First-principles data

CuPt5 (C2/m, #12), (100) slab, t_film = 17.4 Å; HSE06; electronic density of states near the Fermi level (within about 0.2 eV) 0.747 states/eV per atom
Tl3Sr (Pm-3m, #221), (111) slab, t_film = 8.4 Å; PBEsol; work function φ 3.28 eV
Cu9Ca2Sr (C2/m, #12), (100) slab, t_film = 12.6 Å; optB88-vdW; work function φ 2.87 eV
Mg2C3 (C2/m), (100) surface, 4.7 Å film; N12-SX; ionization energy 4.52 eV
WSTe, neutral Te-site vacancy in a sheet, 48-site supercell, all Δμ = 0 relative to the elemental phases; HSE06; formation energy E_f 1.69 eV
AuAsO4 (I-4), (100) surface, 9.0 Å film; HSE06; ionization energy 9.11 eV
Cu2SiS3 (Imm2, #44), (010) slab, t_film = 10.8 Å; HSE06; conduction band minimum below the vacuum level 3.98 eV
Al7P6As (R3m, #160); PBEsol0; computed largest E_g near the Fermi energy 2.566 eV; computed ε(lowest unoccupied) − ε(highest occupied) 2.566 eV
TlCsCl2 (R3m, #160); HLE16; ⟨ε_∞⟩ 2.525; directionally averaged long-wavelength refractive index 1.589
Al2BP2As (P3m1), neutral B vacancy, 54-atom cell, from the pure elements; r2SCAN+D3(BJ)-ATM; formation energy E_f 2.02 eV
TaGaBa4O8 (Cmmm, #65), Rb dopant on a Ba site (site 1 of 2), dopant: Rb, 25%; r2SCAN; lattice parameter along the a axis 5.718 Å; lattice constant b 13.51 Å; length of lattice vector c 5.740 Å; average distance from the impurity site to the 9 nearest atoms 2.874 Å; volume change per atom 1.008 %
PtRh2Fe (I-4m2, #119), (100) slab, t_film = 7.6 Å; PBEsol; E_surf 2.57 J m⁻²
Pd6Ca2Ge3 (P-62m, #189); HSE06; electronic density of states near the Fermi level (within about 0.4 eV) 0.372 states/eV per atom
ZnSc3Ca3S8 (R-3m, #166), Te dopant on a S site (6-fold site), 1-in-16 replacement; HSE06 (remark: doubtful: it includes the strain energy of another functional's geometry); substitution energy E_sub 2.27 eV
InPt5 (Cmmm, #65); r2SCAN; electronic density of states near the Fermi level (within about 0.2 eV) 0.882 states/eV per atom
Pd3Te4 (C2/m, #12); r2SCAN+SOC; electronic density of states near the Fermi level (within about 0.4 eV) 0.493 states/eV per atom